Computed values

r2SCAN+rVV10 gives a surface Hf atom (bonded to 6 O, and to Cl of the adsorbate; 1.5 Å below the adsorbate-free surface's top heavy atom) beside intact adsorbed SiH3Cl on hydroxylated m-HfO2(-111) with terminal and bridging OH coverages of 2.3 and 2.3 nm⁻² (coverage 0.76 per nm²) (remark: partly dissociated, with a bond stretched by over 18%; at best metastable, as a reacted form is lower) a shortest bond length Hf-O of 1.99 Å, a longest bond length Hf-O of 2.40 Å and a bond length Hf-Cl (to the adsorbate) of 2.55 Å.